[HISS] Sn₂Pb₃Si₃ (Amm2) (remark: doubtful: the cell and its end members may not have kept one structure): enthalpy of mixing ΔH_mix from the Amm2 end members Sn₅Si₃ and Pb₅Si₃ = 27.05 meV per atom
[PBEsol] Sn₃Pb₂Si₃ (Amm2) (remark: doubtful: the cell and its end members may not have kept one structure): enthalpy of mixing ΔH_mix from the Amm2 end members Sn₅Si₃ and Pb₅Si₃ = 21.80 meV per atom